[r2SCAN meta-GGA] ordered Sc0.375In0.375Al0.25N (P2/m), under uniaxial strain of -3% in the [010] direction, other dimensions fixed: strain energy per atom = 13.82 meV per atom, σ_uniaxial (tensile > 0) = -13.76 GPa
[HISS] Si6GeCSn4 (C2), +1.2% biaxial strain in the (001) plane: strain energy per atom = 3.055 meV per atom, average in-plane stress (tensile positive) = 1.821 GPa
[PET-MAD-S 1.6 (machine-learned potential)] ordered Ga0.75Al0.25P (R3m), uniaxially strained by -1.6% along [0001]: strain energy per atom = 2.384 meV per atom, σ_uniaxial (tensile > 0) = -2.415 GPa
[rSCAN] NaGaAs (C2/m), +1.12% [001]/[010] shear strain: strain energy per atom = 0.127 meV per atom, shearing stress (τ) = 0.155 GPa
[DFT (PBEsol)] wurtzite CdTe (P63mc), +1.5% biaxial strain in the (11-20) plane, other dimensions held: strain energy per atom = 4.291 meV per atom, average in-plane stress (tensile positive) = 1.318 GPa
[r2SCAN meta-GGA] SrPbHf2O6 (Imm2), -1% uniaxial strain along [001]: strain energy per atom = 0.997 meV per atom, σ_uniaxial (tensile > 0) = -2.324 GPa
[DFT-LDA] beta-InSe (P63/mmc), +1% uniaxial strain along [11-20]: strain energy per atom = 0.529 meV per atom, σ_uniaxial (tensile > 0) = 0.589 GPa
[HSE06 hybrid DFT] L12 Fe3Pt (Pm-3m), -2.4% isotropic strain within the (110) plane (remark: doubtful: the cells may be in different spin or electronic states, so their differences needn't come from the stated change): strain energy per atom = -48.85 meV per atom, average in-plane stress (tensile positive) = -2.089 GPa
[PET-MAD-S 1.6 (machine-learned potential)] NaLiZrSe3 (C2/m), +1.6% isotropic strain within the (001) plane: strain energy per atom = 2.998 meV per atom, average in-plane stress (tensile positive) = 1.310 GPa
[r2SCAN+rVV10] strontium indium oxide (SrIn2O4) (Pnma), uniaxially strained by +2.4% along [001]: strain energy per atom = 4.373 meV per atom, σ_uniaxial (tensile > 0) = 4.492 GPa
[PET-MAD-S 1.6 (machine-learned potential)] Ge4RuP4 (P1), -1.5% isotropic strain within the (001) plane: strain energy per atom = 4.992 meV per atom, average in-plane stress (tensile positive) = -2.971 GPa
[r2SCAN+D3(BJ)] PdPtSn2S8 (P-1), +1.2% isotropic strain within the (100) plane: strain energy per atom = 3.432 meV per atom, average in-plane stress (tensile positive) = 2.174 GPa
[r2SCAN+rVV10+SOC] YInGe2O7 (C2), +2% biaxial strain in the (001) plane: strain energy per atom = 5.941 meV per atom, average in-plane stress (tensile positive) = 3.543 GPa
[HSE06 hybrid DFT] VCoGe (P63/mmc), -2.4% biaxial strain in (0001), no Poisson relaxation: strain energy per atom = 26.48 meV per atom, average in-plane stress (tensile positive) = -15.53 GPa
[DFT (PBEsol)] SrCuSeF (P4/nmm), under uniaxial strain of +2% in the [110] direction, other dimensions fixed: strain energy per atom = 2.202 meV per atom, σ_uniaxial (tensile > 0) = 1.950 GPa
[PBEsol+D3(BJ)] In3Al4P7 (R3m), uniaxially strained by +2.4% along [1-100]: strain energy per atom = 4.181 meV per atom, σ_uniaxial (tensile > 0) = 2.534 GPa
[DFT-LDA] ordered Mg0.5Zn0.5O (P-6m2), +3% biaxial strain in (10-10), no Poisson relaxation: strain energy per atom = 18.69 meV per atom, average in-plane stress (tensile positive) = 8.976 GPa
[PET-OMat-S (machine-learned potential)] Ni3Ge (P63/mmc), uniaxially strained by +2.4% along [1-100]: strain energy per atom = 4.075 meV per atom, σ_uniaxial (tensile > 0) = 4.732 GPa
[EDIP (force field)] SiC (P42/mnm), +0.8% biaxial strain in the (001) plane: strain energy per atom = 1.651 meV per atom, average in-plane stress (tensile positive) = 2.953 GPa
[revTPSS] potassium metaniobate (KNbO3) (Amm2), -2.4% isotropic strain within the (001) plane: strain energy per atom = 16.77 meV per atom, average in-plane stress (tensile positive) = -8.236 GPa
[PBEsol+D3(BJ)] zinc-blende magnesium selenide, +2.25% biaxial strain in (111), no Poisson relaxation: strain energy per atom = 8.478 meV per atom, average in-plane stress (tensile positive) = 2.434 GPa
[TM] Ba3SrTa2O9 (P-3m1), +1.2% biaxial strain in the (10-10) plane: strain energy per atom = 2.291 meV per atom, average in-plane stress (tensile positive) = 2.126 GPa
[MACE-MPA-0+D3(BJ) (machine-learned potential)] TiZrSnS6 (Cm), -1.6% isotropic strain within the (001) plane: strain energy per atom = 3.873 meV per atom, average in-plane stress (tensile positive) = -1.917 GPa
[r2SCAN meta-GGA] ordered Cs1.5Na0.5Mo0.5W0.5O4 (P3m1), +0.5% isotropic strain within the (0001) plane: strain energy per atom = 0.207 meV per atom, average in-plane stress (tensile positive) = 0.324 GPa